- AgKCs$_{2}$F$_{6}$ in #139: HSE06 hybrid DFT calculated direct band gap 1.97 eV